Q: What does harmonic transition-state theory on RPBE//rev-vdW-DF2 give for the decomposition step of surface-bound cyclic CH2CH2CH2CH2CH2CH to cyclic CH2CH2CH2CH2CHCH plus adsorbed H on Al/Ru-terminated RuAl(110)?
A: The log10 of the forward rate constant in s⁻¹ (200 °C) is 12.9, the log10 of the forward rate constant in s⁻¹ (300 °C) is 12.9, the log10 of the forward rate constant in s⁻¹ (400 °C) is 13.0 and the log10 of the backward rate constant in s⁻¹ (300 °C, per site at unit coverages) is 7.0.

Q: What does harmonic transition-state theory on optB88-vdW//rev-vdW-DF2 give for the reaction Ni(dmap)* → Ni(CH3N(CH3)CH2C(CH3)O)* + H* on Al-terminated NiAl(100) (dmap: 1-dimethylamino-2-propoxide) (remark: the same calculation in rev-vdW-DF2 missed its lab check on barriers; the barrier may be too low, as DFT didn't follow the whole path)?
A: The log10 of the forward rate constant in s⁻¹ (200 °C) is 0.3, the log10 of the forward rate constant in s⁻¹ (300 °C) is 2.7, the log10 of the forward rate constant in s⁻¹ (400 °C) is 4.3 and the log10 of the backward rate constant in s⁻¹ (300 °C, per site at unit coverages) is 2.8.